Within rev-vdW-DF2, atomic Al adsorbed on Al/Sc-terminated Al3Sc(111) is found to have a shortest bond from adsorbate Al to surface Al of 2.60 Å.
Al(N(CH3)2)2Cp adsorbed on Al-terminated θ-CuAl2(001) was studied in rev-vdW-DF2, where its shortest bond from adsorbate Al to surface Al equals 2.65 Å, its shortest bond from adsorbate N to surface Al equals 2.02 Å, its longest Al-N bond length within the adsorbate equals 1.97 Å, its longest C-N bond length within the adsorbate equals 1.49 Å, its Al-C bond length within the adsorbate equals 2.05 Å and its longest C-C bond length within the adsorbate equals 1.47 Å.